tetragonal LaTe₂S (I4₁/amd) was studied in r2SCAN+rVV10, where its ħω_p,max − ħω_p,min equals 7.73 eV.
tetragonal Nd₂BiO₂ (I4/mmm) was studied in r2SCAN+rVV10, where its ħω_p,max − ħω_p,min equals 5.17 eV.